{"formula": "C₄H₁₂N₂O₁₀P₂V₂", "sg": "#14", "xc": "r²SCAN+U+rVV10", "shear elastic modulus [GPa]": 21.7, "elastic modulus [GPa]": 56.7, "Poisson's coefficient ν": 0.31, "calculated density [g/cm3]": 2.41, "bulk modulus of elasticity [GPa]": 43.8, "universal anisotropy index A^U": 1.4}